r²SCAN gives CaMg14Sb (Amm2) a Sb quadrupolar coupling magnitude of 232 MHz and a highest Sb NQR frequency of 63.3 MHz.

r²SCAN gives AlRuO4 (P2_1/c) a Ru quadrupolar coupling magnitude of 63.3 MHz and a highest Ru NQR frequency of 16.8 MHz.

r²SCAN gives Sr2Ag6ZnGa (C2/m) a Zn quadrupolar coupling magnitude of 16.8 MHz, a highest Zn NQR frequency of 4.98 MHz, a principal component of the electric field gradient at the gallium site of 4.69 ×10²¹ V/m², an EFG asymmetry (Ga) of 0.45, a Ga quadrupolar coupling magnitude of 19.4 MHz and a highest Ga NQR frequency of 10.0 MHz.

r2SCAN+rVV10 gives Rb3SbS3 (P2_13) a S quadrupolar coupling magnitude of 24.6 MHz and a highest S NQR frequency of 12.3 MHz.

r²SCAN predicts that BaScPd2Ga2 (P-3m1) has a Sc quadrupolar coupling magnitude of 8.91 MHz, a highest Sc NQR frequency of 1.91 MHz, a principal component of the electric field gradient at the palladium site of 8.99 ×10²¹ V/m², an EFG asymmetry (Pd) of 0.00, a Pd quadrupolar coupling magnitude of 144 MHz and a highest Pd NQR frequency of 43.1 MHz.

r2SCAN+U predicts that Cs2BaNpO5 (Immm) has a Ba quadrupolar coupling magnitude of 89.7 MHz and a highest Ba NQR frequency of 45.6 MHz.

r²SCAN gives La6Ru2Ga (C2/m) a Ga quadrupolar coupling magnitude of 12.3 MHz and a highest Ga NQR frequency of 6.18 MHz.

r²SCAN gives Ca2PdPt4Si3 (P-4m2) a Pd quadrupolar coupling magnitude of 49.5 MHz and a highest Pd NQR frequency of 14.8 MHz.

r²SCAN gives Ba2TaNbO6 (Fm-3m) a Nb quadrupolar coupling magnitude of 1.31 MHz, a highest Nb NQR frequency of 0.219 MHz, a principal component of the electric field gradient at the oxygen site of 1.20 ×10²¹ V/m², an EFG asymmetry (O) of 0.00, an O quadrupolar coupling magnitude of 0.744 MHz and a highest O NQR frequency of 0.223 MHz.

r²SCAN predicts that Sr2InGe2 (P4/mbm) has an In quadrupolar coupling magnitude of 144 MHz, a highest In NQR frequency of 24.0 MHz, a principal component of the electric field gradient at the germanium site of -15.5 ×10²¹ V/m², an EFG asymmetry (Ge) of 0.33, a Ge quadrupolar coupling magnitude of 73.6 MHz and a highest Ge NQR frequency of 12.2 MHz.

r²SCAN gives MgHfZr2C (P4/mmm) a Hf quadrupolar coupling magnitude of 4573 MHz, a highest Hf NQR frequency of 980 MHz, a principal component of the electric field gradient at the zirconium site of -21.5 ×10²¹ V/m², an EFG asymmetry (Zr) of 0.05, a Zr quadrupolar coupling magnitude of 91.5 MHz and a highest Zr NQR frequency of 27.4 MHz.

r²SCAN predicts that RbScS2 (R-3m) has a Sc quadrupolar coupling magnitude of 3.64 MHz, a highest Sc NQR frequency of 0.780 MHz, a principal component of the electric field gradient at the sulfur site of -0.55 ×10²¹ V/m², an EFG asymmetry (S) of 0.00, a S quadrupolar coupling magnitude of 0.928 MHz and a highest S NQR frequency of 0.464 MHz.

r2SCAN+rVV10 gives ZrS2 (P6_3/mmc) a S quadrupolar coupling magnitude of 0.085 MHz and a highest S NQR frequency of 0.043 MHz.

r2SCAN+rVV10 gives Cs2NaAlBi2 (Ibam) a Na quadrupolar coupling magnitude of 2.30 MHz, a highest Na NQR frequency of 1.15 MHz, a principal component of the electric field gradient at the aluminum site of 0.25 ×10²¹ V/m², an EFG asymmetry (Al) of 0.15, an Al quadrupolar coupling magnitude of 0.882 MHz and a highest Al NQR frequency of 0.263 MHz.

r²SCAN predicts that Au4In2Bi (C2/c) has a Bi quadrupolar coupling magnitude of 185 MHz and a highest Bi NQR frequency of 28.9 MHz.

r2SCAN+U gives BaGd2CuO5 (Pnma) a Cu quadrupolar coupling magnitude of 71.8 MHz and a highest Cu NQR frequency of 35.9 MHz.

r²SCAN predicts that PtIn3Ga3Ge2 (P-62m) has a Ga quadrupolar coupling magnitude of 14.2 MHz, a highest Ga NQR frequency of 8.19 MHz, a principal component of the electric field gradient at the germanium site of 1.19 ×10²¹ V/m², an EFG asymmetry (Ge) of 0.00, a Ge quadrupolar coupling magnitude of 5.64 MHz and a highest Ge NQR frequency of 0.940 MHz.

r²SCAN gives MgAg6In2 (P4_2/mnm) an In quadrupolar coupling magnitude of 8.99 MHz and a highest In NQR frequency of 1.50 MHz.

r²SCAN gives Mg4CoZn (I4/mcm) a Co quadrupolar coupling magnitude of 24.8 MHz, a highest Co NQR frequency of 5.32 MHz, a principal component of the electric field gradient at the zinc site of -6.45 ×10²¹ V/m², an EFG asymmetry (Zn) of 0.00, a Zn quadrupolar coupling magnitude of 19.0 MHz and a highest Zn NQR frequency of 5.71 MHz.

r²SCAN gives Na2SO3 (P-3) an O quadrupolar coupling magnitude of 7.54 MHz and a highest O NQR frequency of 2.26 MHz.

r²SCAN predicts that ScHf2Cu4Si4 (Immm) has a Hf quadrupolar coupling magnitude of 689 MHz, a highest Hf NQR frequency of 143 MHz, a principal component of the electric field gradient at the copper site of -1.79 ×10²¹ V/m², an EFG asymmetry (Cu) of 0.47, a Cu quadrupolar coupling magnitude of 9.55 MHz and a highest Cu NQR frequency of 4.94 MHz.

r2SCAN+U predicts that In2CrF8 (C2/m) has a Cr quadrupolar coupling magnitude of 24.5 MHz and a highest Cr NQR frequency of 12.5 MHz.

r2SCAN+rVV10 predicts that C10H11NO8Zn (P2_1) has a Zn quadrupolar coupling magnitude of 12.3 MHz and a highest Zn NQR frequency of 3.50 MHz.

r²SCAN gives Zr3ZnAl (Cmcm) an Al quadrupolar coupling magnitude of 0.434 MHz and a highest Al NQR frequency of 0.130 MHz.

r²SCAN gives Sc2Cr2Ge2C (I4/mmm) a Cr quadrupolar coupling magnitude of 33.3 MHz, a highest Cr NQR frequency of 16.7 MHz, a principal component of the electric field gradient at the germanium site of 1.12 ×10²¹ V/m², an EFG asymmetry (Ge) of 0.09, a Ge quadrupolar coupling magnitude of 5.32 MHz and a highest Ge NQR frequency of 0.885 MHz.

r2SCAN+rVV10 gives NiAu2Sb6 (P-31m) a Sb quadrupolar coupling magnitude of 97.6 MHz and a highest Sb NQR frequency of 27.5 MHz.

r²SCAN predicts that CaNbO2N (Pmc2_1) has a N quadrupolar coupling magnitude of 1.50 MHz and a highest N NQR frequency of 1.23 MHz.

r²SCAN predicts that ScHfZn2 (P4/mmm) has a Hf quadrupolar coupling magnitude of 470 MHz, a highest Hf NQR frequency of 101 MHz, a principal component of the electric field gradient at the zinc site of -0.29 ×10²¹ V/m², an EFG asymmetry (Zn) of 0.00, a Zn quadrupolar coupling magnitude of 0.856 MHz and a highest Zn NQR frequency of 0.257 MHz.

r²SCAN predicts that KSnIO6 (P312) has an O quadrupolar coupling magnitude of 8.62 MHz and a highest O NQR frequency of 2.46 MHz.

r²SCAN predicts that Pd4BBi (C2/c) has a Bi quadrupolar coupling magnitude of 201 MHz and a highest Bi NQR frequency of 33.0 MHz.

r²SCAN predicts that Sc2MgIr2 (Immm) has a Mg quadrupolar coupling magnitude of 17.9 MHz and a highest Mg NQR frequency of 5.07 MHz.

r2SCAN+rVV10 gives HfGeBr6 (C2/m) a Ge quadrupolar coupling magnitude of 26.0 MHz and a highest Ge NQR frequency of 4.34 MHz.